DFT results

Q: What does DFT (PBEsol) give for MoSi2-type Hf₂Cu [I4/mmm, #139] ((001) in-plane biaxial strain of -0.8%)?
A: The lowest optical phonon at the zone centre (negative if imaginary) is 125.9 cm⁻¹.

Task: estimate the SevenNet-l3i5 (machine-learned potential) result for hexagonal La₅Ge₃ [P6₃/mcm, #193].
Answer: volume 31 Å³ per atom